Calculated properties

- molybdenum tetraboride [Immm, orthorhombic]: PBEsol density of states within about 0.2 eV of the Fermi level 0.082 states/eV per atom
- Ta₂AsP [P-6m2, hexagonal]: revPBE density of states within about 0.2 eV of the Fermi level 0.155 states/eV per atom, mean Fermi velocity 3.303 10⁵ m/s